Calculated properties

formula, symmetry, system, theory, work function [eV]
Cu2Al3(10-10) surface, "P-3m1, trigonal", "outermost layer Al, subsurface CuAl", DFT (r2SCAN), 4.42
Nd5Ga3, I4/mcm, "(101) surface, ending in half a plane of Nd over Nd and Ga", DFT (r2SCAN), 2.83
Y3ScAl4, P4/mmm, "(001) surface, ending in Al over Sc", DFT (r2SCAN), 4.11
Co4Si(101) surface, "I4/m, tetragonal", "outermost layer Co, subsurface Co, Co and Si", DFT (r2SCAN), 4.38
CsCl-type HfPd(111) surface, -, "outermost layer a half layer of Hf, subsurface Pd", DFT (r2SCAN), 3.33
Gd2Ir3Al9(110) surface, "Cmcm, orthorhombic", "outermost layer Al, subsurface GdIr2Al5", DFT (r2SCAN), 4.39
Ag2HgSnTe2S2(010) surface, "Fmm2, orthorhombic", "outermost layer Ag2Te2, subsurface HgSnS2", r²SCAN+rVV10, 5.25
Sc2TiRh5B2(311) surface, "P4/mbm, tetragonal", "outermost layer 2 Rh, subsurface ScRhB", DFT (r2SCAN), 4.27
C15 YRh2(100) surface, -, "outermost layer Y, subsurface 2 Rh", DFT (r2SCAN), 3.10
BiAlIrO6(10-12) surface, "P-31c, trigonal", "outermost layer 2 O, subsurface 2 O and AlIr", DFT (r2SCAN), 6.23
LaCo3Ga2(20-21) surface, "P6/mmm, hexagonal", "outermost layer 2 Co, subsurface Co", DFT (r2SCAN), 3.64
TiIrPtAl(001) surface, "I-4m2, tetragonal", "outermost layer TiAl, subsurface IrPt", DFT (r2SCAN), 3.93
η-Ti3NiAl2N(110) surface, -, "outermost layer Ti2NiAl2N, subsurface Al", DFT (r2SCAN), 3.95
TaMnGe(11-21) surface, "P-62m, hexagonal", "outermost layer MnGe, subsurface Ta", DFT (r2SCAN), 4.48
ZrSe5(041) surface, "Cmcm, orthorhombic", "outermost layer Se, subsurface a half layer of Se, Zr, Se, a half layer of Se, Se, Se, 2 Se and Se", r²SCAN+rVV10, 5.14
ordered Hf0.5Zr0.5Au2(100) surface, "P4/mmm, tetragonal", "outermost layer ZrAu2, subsurface HfAu2", DFT (r2SCAN), 4.12
Zr2Ni2In(110) surface, "P4/mbm, tetragonal", "outermost layer Zr, subsurface Ni", DFT (r2SCAN), 3.51
MgMnRh4Ga2(100) surface, "P4/mmm, tetragonal", "outermost layer MgRh2Ga, subsurface MnRh2Ga", DFT (r2SCAN), 4.37
Fe2Al3Si, Fd-3m, "(100) surface, ending in half a plane of Al over Al", DFT (r2SCAN), 4.39
GaCrSnO6(110) surface, "P42nm, tetragonal", "outermost layer O, subsurface 2 O", DFT (r2SCAN), 6.63
inverse Heusler Fe2CoSi, F-43m, "(111) surface, ending in Fe over Co", DFT (r2SCAN), 4.15
YPd2GeSi(101) surface, "I4mm, tetragonal", "outermost layer Y, subsurface Pd", DFT (r2SCAN), 2.62
phi-Mn3Al10(10-11) surface, -, "outermost layer 3 Al, subsurface 2 Al", DFT (r2SCAN), 4.39
RhGa3(001) surface, "P42/mnm, tetragonal", "outermost layer 0.5 Ga (out of 2 Ga), subsurface RhGa", DFT (r2SCAN), 4.10
Sr2CaSn5, Cmcm, "(001) surface, ending in CaSn3 over Sn", DFT (r2SCAN), 3.93
GdReB4(041) surface, "Pbam, orthorhombic", "outermost layer 2 B, subsurface GdReB2", DFT (r2SCAN), 3.92
Zr2NiAs2(10-14) surface, "P63/mmc, hexagonal", "outermost layer As, subsurface Zr", DFT (r2SCAN), 4.00
Zr2S(110) surface, "Pnnm, orthorhombic", "outermost layer Zr2S, subsurface Zr", DFT (r2SCAN), 3.77
Y6FeSb2(11-20) surface, "P-62m, hexagonal", "outermost layer Y, subsurface 2 Y", r²SCAN+rVV10, 3.16
Sc6AsS4(100) surface, "Cmcm, orthorhombic", "outermost layer Sc6AsS4, subsurface Sc6AsS4", DFT (r2SCAN), 3.31
CrGa(10-11) surface, "R-3m, rhombohedral", "outermost layer 2 Ga, subsurface CrGa2", DFT (r2SCAN), 4.52
LaAgIn5(100) surface, "P4/mmm, tetragonal", "outermost layer LaAgIn2, subsurface 3 In", DFT (r2SCAN), 3.55